formula  space group  case  functional  remark  result
dissociation of adsorbed SiF$_2$I$_2$ into adsorbed SiF$_2$I and an adsorbed I atom on Si-terminated MnP-type RhSi(011) (axes b < a < c)  -  -  r²SCAN+rVV10//rev-vdW-DF2  not checked against measurements  reaction energy for separately adsorbed reactants and products -1.64 eV
amorphous indium-zinc oxide (1:5 In:Zn)  -  Zn atom (bonded to 4 O; 3.11 Å from the defect) at an O vacancy holding one H (charge +1; as H on metal; the missing O was bonded to 4 Zn; nearest metals Zn at 1.8 Å, Zn at 1.8 Å, Zn at 2.4 Å, Zn at 2.9 Å and Zn at 3.1 Å)  LAK on r²SCAN geometries  such values missed their lab check; a learned potential made the glass  ⁶⁷Zn quadrupolar coupling constant C_Q 12.4 MHz
amorphous Al2O3 with 7.2 F per nm²  -  surface Al atom (bonded to 2 O and F, and to C of the adsorbate; 0.9 Å below the adsorbate-free surface's top heavy atom) beside reacted AlMe3 (split into C2H6Al (on F) and CH3 (on Al)), coverage 0.90 per nm²  r²SCAN on r²SCAN+rVV10 geometries  one small patch, and a learned potential made the glass; the surface is metastable, as it has a lower form; other products may be lower  ground-state partial charge on Al from Bader analysis 2.42 e; Bader charge of Al with the core hole (hole charge included) 2.75 e
Ge  Fd-3m  B on Ge's site at the Lomer edge dislocation, Burgers vector 1/2⟨110⟩, line along ⟨110⟩, glide plane (001), core structure: 5/7 ring, one defect per 16.1 Å of line  HSE06 on r²SCAN geometries  the same calculation in r2SCAN missed its lab check in Si; an electronic state is unsure; the crystal between the cell's cores is strongly sheared  dislocation binding energy for a Fermi level 0.05 eV above the valence band maximum, positive if attractive 0.76 eV; dislocation binding energy for a Fermi level 0.14 eV above the valence band maximum, positive if attractive 0.76 eV